BLYP predicts that a substitutional Fe impurity at the Zn site (Fe_Zn) in wurtzite zinc telluride (25% Fe) (remark: doubtful: the moment doesn't fit the electron count, so bands are partly filled on this k-mesh) has a theoretical occupied-unoccupied gap of 0.000 eV.
r²SCAN+D3(BJ) gives SeSn2TaTe7V (#6) a ρ of 6.858 g/cm³, a mean nearest-neighbor separation of 2.718 Å, an a-axis lattice constant of 7.261 Å, a unit-cell edge length b of 3.766 Å, a lattice constant c of 12.77 Å and a conventional-cell β of 92.09 °.
DFT (LDA) gives a neutral vacant Mn site (Va_Mn) in a sheet of chromium manganese selenide CrMnSe4 (36-atom cell) an electron work function of 5.62 eV.
PET-OMat-S (machine-learned potential) gives Zn3CdHgSeTe4 (Pm) a compression modulus of 40 GPa.
DFT-HSE06 gives the (11-20) intermetallic BaCuBi surface (#187) (11.6 Å film) an electron affinity of 2.99 eV.
mBEEF gives a neutral Al antisite on the P site (Al_P) (site 1 of 3) in ordered Ga0.75Al0.25P0.375As0.625 (#6) (32-atom cell, from the pure elements) (remark: doubtful: it includes the strain energy of another functional's geometry) a formation enthalpy of 2.80 eV.
DFT-r2SCAN predicts that the platinum aluminum silicide Pt6Al8Si (#148) has a volume of 15.8 Å^3/atom.
DFT-r2SCAN gives intermetallic Zr3MnIn6 (#6) a magnetization M of 0.35 μ_B/atom.